Calculated properties

Task: estimate the r2SCAN meta-GGA result for neutral interstitial H in MoReS8V2 (No. 25) (24 atoms per supercell).
Answer: N(E) within ~0.4 eV of E_F 0.166 states/eV per atom

Task: estimate the DFT-LDA result for substitutional Ni on the Ru site (site 4 of 4) in Co3Ru2 (No. 156) (25% Ni doping) (remark: doubtful).
Answer: N(E) within ~0.4 eV of E_F 1.266 states/eV per atom, spin polarization near the Fermi level -11.83 %, cell spin magnetic moment 6.266 Bohr magnetons and highest spin magnetic moment among all atomic sites 1.630 Bohr magnetons

Task: estimate the r2SCAN meta-GGA result for a neutral Ru-on-Co antisite (next to 7 Si) in Ru3Co5Si8 (R3) (32-atom cell).
Answer: N(E) within ~0.4 eV of E_F 0.249 states/eV per atom, spin polarization near the Fermi level -20.75 %, cell spin magnetic moment 7.002 Bohr magnetons and highest spin magnetic moment among all atomic sites 0.975 Bohr magnetons

Q: What does r²SCAN+SOC give for P substituting for S in Hf4SeS (P-6m2) (1 in 4)?
A: The N(E) within ~0.4 eV of E_F is 0.337 states/eV per atom.

Q: What does BEEF-vdW give for Fe3Ni (P2/m)?
A: The N(E) within ~0.4 eV of E_F is 0.904 states/eV per atom, the spin polarization near the Fermi level is -52.09 % and the highest spin magnetic moment among all atomic sites is 2.592 Bohr magnetons.

Task: estimate the r2SCAN meta-GGA result for substitutional O on the N site (site 2 of 3) in C3N3Ti4V2 (No. 156) (11.1% O doping).
Answer: N(E) within ~0.4 eV of E_F 0.409 states/eV per atom

Q: What does DFT-LDA give for Zn4InGaMg2 (P-1)?
A: The N(E) within ~0.4 eV of E_F is 0.323 states/eV per atom.

Q: What does DFT (PBEsol) give for substitutional Ge on the Al site in gamma-AlTi (sublattice concentration 1/16)?
A: The N(E) within ~0.4 eV of E_F is 0.860 states/eV per atom.